stannite-type Cu2CdGeTe4, +0.8% uniaxial deformation along [001] by DFT-PBEsol → ΔE vs. the undeformed cell 0.207 meV per atom, uniaxial stress σ (positive in tension) 0.294 GPa
As1 Ge1 P1 Zn1 in #160, under 2 GPa pressure by optB86b-vdW → electronic density of states near the Fermi level (within about 0.2 eV) 0.074 states/eV per atom
Co2 P2 Zr1 in #164, under 1.5 GPa pressure by MACE-MPA-0 (machine-learned potential) → lowest zone-centre optic mode frequency (negative when imaginary) 152.9 1/cm
Ag2 Au1 Ni1 in #160 by DFT-PBEsol (remark: without LO-TO splitting) → highest Γ-point phonon frequency 237 1/cm